## TaW₄Mo(0 0 1) surface (space group P2₁/m), t_film = 15.5 Å
optB88-vdW results
remark: doubtful: it includes the strain energy of another functional's geometry
γ_surf: 3.3 J/m²

## CrIrNi(0 1 0) surface (space group P2₁/m), t_film = 8.3 Å
vdW-DF-cx results
remark: doubtful: it includes the strain energy of another functional's geometry
γ_surf: 3.1 J/m²

## Hf₂Nb₃TiC₆(1 1 0) surface (space group C2/m), t_film = 9.0 Å
rev-vdW-DF2 results
remark: doubtful: it includes the strain energy of another functional's geometry
γ_surf: 2.8 J/m²

## ScNbPt₂Sn₂(1 0 0) surface (space group Pmn2₁), t_film = 8.8 Å
PET-OMat-S+D3(BJ) (machine-learned potential) results
γ_surf: 2.0 J/m²

## Pt₃PdNi₄(1 1 0) surface (space group P4mm), t_film = 3.8 Å
PBEsol results
γ_surf: 2.4 J/m²

## CdHg₃Te₄(112̄0) surface (space group R3m), t_film = 6.9 Å
r²SCAN results
γ_surf: 0.2 J/m²

## LaAuSn(1 1 0) surface (space group F4̄3m), t_film = 4.9 Å
r2SCAN+D3(BJ) results
γ_surf: 1.2 J/m²

## CaV₂Ga₄(1 0 1) surface (space group I4/mmm), t_film = 12.1 Å
HISS results
remark: doubtful: it includes the strain energy of another functional's geometry
γ_surf: 1.7 J/m²